DFT results

* tetragonal Ca₂Ge₂InRh₅ (P4/mbm): r2SCAN meta-GGA heat of formation -0.69 eV/atom
* orthorhombic Au₂BiSn (Pmmn): r2SCAN+rVV10 heat of formation -0.07 eV/atom
* orthorhombic AcAsCaH₂ (Cmcm): r2SCAN meta-GGA heat of formation -1.10 eV/atom
* rhombohedral Hf₁₂N₇Ti (R-3): r2SCAN meta-GGA heat of formation -1.32 eV/atom